Crystal	System	Functional	Remark	Mean ionization potential (IP) of the top and bottom surfaces [eV]	E_vac − E_CBM averaged over both faces [eV]	Calculated band gap Eg (counting any surface states) [eV]
slab model of the tetragonal Hf0.5Zr0.5O2 (112) surface (P42/nmc, free-standing, 8 cation layers)	indices based on a 3.6 × 3.6 × 5.2 Å unit cell, alternating Hf/Zr layers, 2 substitution(s) of 2 F for one O per 37 Å² on each side	r²SCAN+rVV10	not checked against measurements; the k-mesh can miss a band edge	9.54	4.47	5.08
freestanding (010)-oriented ZrO2 thin film 6 cation layers thick, cut from the ferroelectric orthorhombic Pca2_1 phase	polar along c, each face carrying 1 H2O per 27 Å² surface cell	one-shot HSE06 on r²SCAN+rVV10 orbitals and geometries	not checked against measurements; sensitive to the arrangement of H; the k-mesh can miss a band edge	7.63	2.00	5.63
vacuum-separated HfO2 (010) slab containing 6 cation layers and constructed from the monoclinic structure (space group P21/c)	2 H2O(ads) per side per cell, cell area 26 Å²	one-shot HSE06 on r²SCAN+rVV10 orbitals and geometries	not checked against measurements; sensitive to the arrangement of H; the k-mesh can miss a band edge	6.78	0.86	5.91